- an O vacancy in amorphous In-Ga-Zn oxide (In:Ga:Zn = 2:3:1), 32 sampled sites that can trap electrons, Fermi level at the conduction band minimum: r²SCAN (remark: a learned potential made the glass; not checked against measurements) fraction of sites with stable charge state +2 78 %, fraction of sites with stable charge state 0 22 %